{"compound": "MgB4O7", "space_group": "Cmcm", "system": "(100) surface, ending in O over B, from the bulk band edges", "method": "HSE06 hybrid DFT", "electron affinity χ [eV]": 2.2}
{"compound": "barium hexathiodiphosphate(IV)", "space_group": "P21/c", "system": "(010) slab, terminated by half a layer of S over half a layer of S and P, from the bulk band edges", "method": "HSE06 hybrid DFT", "electron affinity χ [eV]": 2.5}
{"compound": "CuMnVO4", "space_group": "Cmcm", "system": "(010) slab, terminated by half a layer of O over Cu, V, 2 O, 2 Mn, 2 O, V, Cu and 4 O, from the bulk band edges", "method": "r2SCAN+U", "electron affinity χ [eV]": 4.4}
{"compound": "Ba2MgBiSb", "space_group": "Cmc21", "system": "(010) surface, ending in Ba over Bi, from the bulk band edges", "method": "HSE06 hybrid DFT", "electron affinity χ [eV]": 2.1}